Computed values

Mn at the Σ9 (114)[1-10] symmetric tilt grain boundary in fcc Cu (one solute atom per 1.08 nm²) was studied in RPBE (remark: the same calculation in r2SCAN missed its lab check), where its segregation energy from a substitutional site in bulk Cu (negative if bound) (most stable site) equals -0.19 eV.